Simulation summary

amorphous InGaZnO4 (cooled at 270 K/ps), O atom (bonded to 2 Ga and 1 Zn; 3.11 Å from the defect) at an O vacancy (charge 0; the missing O was bonded to 2 Ga and 1 Zn; nearest metals Zn at 1.6 Å, Ga at 1.8 Å, Ga at 1.8 Å, Zn at 3.2 Å and In at 3.4 Å); r2SCAN (remark: such values missed their lab check; a learned potential made the glass); quadrupole coupling C_Q of ¹⁷O: 4.74 MHz; field-gradient asymmetry η: 0.77